Simulation summary

DFT-r2SCAN gives UNi$_2$Si$_2$ (#139) a bulk modulus of 147 GPa.
r2SCAN+rVV10 predicts that a (013) slab of Pt2Mo-type MoNi$_2$ (#71) (no spin) has a surface formation energy of 3.11 J m⁻².
DFT-r2SCAN predicts that Y4Zr3O12 (P-1) has a calculated E$_g$ of 4.76 eV.
DFT-r2SCAN predicts that defect chalcopyrite cadmium thiogallate has a calculated E$_g$^dir of 2.73 eV. As measured, it has a smallest direct gap of 3.44 eV (optical absorption).